We ran DFT (r2SCAN) on a germanium–magnesium defect pair (Ge(Ga)–Mg(Ga)) in GaN (defect charge of 0) and found that its net Bader charge of one nitrogen atom located 1.1 Å from the centre of the defect is -1.71 e, its avg. Bader charge (2 N sites, 2.5 Å from defect center) is -1.61 e, its avg. Bader charge (2 N sites, 2.6 Å from defect center) is -1.72 e, its net Bader charge of one gallium atom located 2.7 Å from the centre of the defect is 1.62 e, its avg. Bader charge (2 Ga sites, 2.8 Å from defect center) is 1.61 e and its net Bader charge of one nitrogen atom located 3.3 Å from the centre of the defect is -1.61 e.